Computed values

Formula & Space group & System & Method & Result \\
\hline
GaAlN2 & R3m & (11-20) surface, 4.7 Å film & WC & ionization potential (IP) 5.39 eV \\
monoclinic In5P3AsSb & Cm & neutral As on the P site (AsP) (site 2 of 3), 30-atom cell & GGA-PBE & calculated energy of the lowest unoccupied state relative to the highest occupied state 0.000 eV \\